According to SevenNet-l3i5 (machine-learned potential), As4S3 (R-3m) (remark: doubtful: it includes the strain energy of another functional's geometry) has a formation energy of -0.03 eV atom⁻¹.
According to GGA-PBEsol, tetragonal NiSr₂H₄ (No. 139) has a formation energy of -0.41 eV atom⁻¹.
At the GGA-PBEsol level, tetragonal ordered CdGe₀.₅Si₀.₅As₂ (No. 121) shows a formation energy of 0.00 eV atom⁻¹.
At the r2SCAN+rVV10 level, C14H4Se12 (P-1) (remark: doubtful: it includes the strain energy of another functional's geometry) shows a formation energy of 0.47 eV atom⁻¹.
According to r2SCAN+rVV10, tetragonal Ni₄Hf₃ (No. 139) has a formation energy of -0.31 eV atom⁻¹.
According to r2SCAN+SOC, hexagonal GaV₂Si (No. 194) has a formation energy of -0.01 eV atom⁻¹.
At the DFT-LDA level, AuP3O8 (C2/m) shows a formation energy of -1.91 eV atom⁻¹.
At the DFT-LDA level, triclinic Tl₃ZnAsSe₄ (No. 1) (remark: doubtful: it includes the strain energy of another functional's geometry) shows a formation energy of -0.15 eV atom⁻¹.
At the r2SCAN meta-GGA level, orthorhombic IrTaTi₂ (No. 40) shows a formation energy of -0.61 eV atom⁻¹.
At the r2SCAN meta-GGA level, AgCu3S2 (R-3m) shows a formation energy of -0.04 eV atom⁻¹.
At the HSE06 hybrid DFT level, ZnGeAs2 (P-4m2) (remark: doubtful: it includes the strain energy of another functional's geometry) shows a formation energy of -0.21 eV atom⁻¹. In the lab, ZnGeAs2 (I-42d) shows a formation enthalpy of -0.19 eV/atom.
At the GGA-PBEsol level, orthorhombic Pd₅Ni₅Ta₂ (No. 47) shows a formation energy of -0.29 eV atom⁻¹.
According to HSE06 hybrid DFT, Fe3Pt12Cu (P4/mmm) (remark: not the ground state) has a formation energy of -0.40 eV atom⁻¹.
At the DFT-LDA level, TiWPtCu (Pm) (remark: doubtful: it includes the strain energy of another functional's geometry) shows a formation energy of -0.22 eV atom⁻¹.
At the HSE06 hybrid DFT level, YPd5Al4 (P4/mmm) shows a formation energy of -1.02 eV atom⁻¹.
According to GGA-PBEsol, rhombohedral IrYH₆ (No. 166) has a formation energy of -0.51 eV atom⁻¹.
According to WC, tetragonal Fe₃Cr (No. 123) has a formation energy of 0.06 eV atom⁻¹.
According to r2SCAN meta-GGA, Ta2Pt3 (Immm) has a formation energy of -0.74 eV atom⁻¹.
According to RPA@r2SCAN, tetragonal SnBaLi₂O₄ (No. 121) (remark: doubtful: it includes the strain energy of another functional's geometry) has a formation energy of -2.27 eV atom⁻¹.
According to MACE-MPA-0 (machine-learned potential), rhombohedral Na₃NO₃Se (No. 161) has a formation energy of -1.03 eV atom⁻¹.
According to PET-OMat-S (machine-learned potential), ZrTiV3Pt (R3m) has a formation energy of -0.39 eV atom⁻¹.
According to HSE06 hybrid DFT, hexagonal gallium(III) selenide (Ga₂Se₃) (No. 169) has a formation energy of -0.70 eV atom⁻¹. When Ga2Se3 (phase not stated) is measured, the formation enthalpy is -406 kJ/mol (298 K, emf cell).
According to GGA-PBEsol, tetragonal Ag₇Ru (No. 139) has a formation energy of 0.28 eV atom⁻¹.
According to LAK, orthorhombic hafnium diantimonide (HfSb₂) (No. 62) (remark: doubtful: it includes the strain energy of another functional's geometry) has a formation energy of -0.28 eV atom⁻¹.
At the HSE06 hybrid DFT level, orthorhombic GaCu₄Y (No. 65) (remark: doubtful: it includes the strain energy of another functional's geometry) shows a formation energy of -0.31 eV atom⁻¹.
At the GGA-PBEsol level, NiAu2 (C2/m) shows a formation energy of 0.06 eV atom⁻¹.
At the r2SCAN meta-GGA level, Ni2Co3RuSi4 (Fmm2) shows a formation energy of -0.35 eV atom⁻¹.
At the r2SCAN meta-GGA level, trigonal GaIn₅P₅As (No. 156) shows a formation energy of -0.37 eV atom⁻¹.
According to r2SCAN meta-GGA, rhombohedral AlTi₂C (No. 160) has a formation energy of -0.80 eV atom⁻¹.
At the PET-OMat-S (machine-learned potential) level, VMnFeMg (P-43m) shows a formation energy of 0.06 eV atom⁻¹.
At the GGA-PBEsol level, tetragonal CoRh₈ (No. 139) (remark: doubtful: the run may have ended in a false, metastable or unconverged electronic or spin state) shows a formation energy of 0.04 eV atom⁻¹.
According to r2SCAN meta-GGA, monoclinic Ag₂Zn₂Pt (No. 8) has a formation energy of -0.21 eV atom⁻¹.